Simulation summary

derived from AMSET without the carriers' screening of phonons (r2SCAN's bands fitted to HSE06's, with spin-orbit coupling), and from the phonons' Boltzmann equation (r2SCAN) run on monoclinic Cu2 Ga2 S1 Te3 [C2] finished: maximum p-type thermoelectric figure of merit at 600 K (κL scaled from 300 K) = 0.337
derived from AMSET without the carriers' screening of phonons (r2SCAN's bands fitted to HSE06's, with spin-orbit coupling), and from the phonons' Boltzmann equation (r2SCAN+U+rVV10) run on ilmenite TiSnO3 finished: maximum p-type thermoelectric figure of merit at 600 K (κL scaled from 300 K) = 0.0246